Simulation summary

According to DFT (r2SCAN), Zr6ON2 (Pnnm) has a permittivity at 633 nm (ε1) of 2.3 and a permittivity at 633 nm (ε2) of 16. According to DFT (r2SCAN), Ba7Ta3O15 (P1) has an elastic constant (C24) of -1.2 GPa, an elastic constant (C25) of 1.4 GPa, an elastic constant (C26) of 1.5 GPa, an elastic constant (C34) of 3.7 GPa, an elastic constant (C35) of 1.0 GPa and an elastic constant (C36) of 2.9 GPa. According to DFT (r2SCAN), Ca2Au15Sb2 (R-3m) has a reflectance (450 nm) of 53 %, a reflectance (550 nm) of 59 %, a reflectance (633 nm) of 66 % and a reflectance (650 nm) of 67 %. At the r2SCAN+U level, Mn2VO4 (Cm) shows a Curie Weiss temperature of 62 K. Experiment gives Mn2VO4 (spinel, Fd-3m) a Curie-Weiss temperature of -310 K (asymptotic, from Néel hyperbola fit). At the DFT (r2SCAN) level, Pd6CuAg2 (C2/m) shows a reflectance (450 nm) of 57 %, a reflectance (550 nm) of 62 %, a reflectance (633 nm) of 65 % and a reflectance (650 nm) of 66 %. At the DFT (r2SCAN) level, Y3CoC4 (Immm) shows a plasma frequency of 2.15 eV, a rms Fermi velocity of 2.72 ×10⁵ m/s, a resistivity times mean free path of 30.7 ×10⁻¹⁶ Ω m², a lowest plasma frequency of 1.23 eV, a highest plasma frequency of 2.52 eV and a resistivity times mean free path along best axis of 22.9 ×10⁻¹⁶ Ω m². According to r2SCAN+U, Ag2NiInF7 weberite has a mean electron effective mass of 0.51 electron masses. According to DFT (r2SCAN), TbOsB2 (Pnma) has a states at the Fermi level of 0.38 per eV per atom. At the DFT (r2SCAN) level, Y2ScAgN (P4/mmm) shows a unscreened plasma energy of free electrons of 2.56 eV, a least unscreened plasma energy over polarisations of 2.05 eV, a lowest plasmon of 8.23 eV, a sunlight absorbed by an opaque piece of 56 %, a daylight through a 10 nm film of 34 % and a width of hyperbolic range of 0.00 eV. At the r2SCAN+rVV10 level, C2H5CuINS (P31c) shows a mean electron effective mass of 1.10 electron masses. According to DFT (r2SCAN), Sc3Ru2Ga4 (C2/m) has a nearest neighbours (Ru–Ga) of 2.47 Å and a nearest neighbours (Sc–Ga) of 2.78 Å. At the DFT (r2SCAN) level, La4FeAu (C2/c) shows a mean Bader basin volume (La) of 29.3 Å³, a mean Bader basin volume (Fe) of 24.0 Å³ and a mean Bader basin volume (Au) of 37.8 Å³.